First-principles data

Formula & Symmetry & System & Method & Computed band gap E$_g$ [eV] \\
\hline
Ga5Al3Te3Se5 & P3m1 & +1.2% shear strain between [11-20] and [1-100] & PBEsol+D3(BJ) & 0.5 \\
K4CdCl6 & R-3c & -1.5% biaxial strain in the (0001) plane & OFR2 & 4.2 \\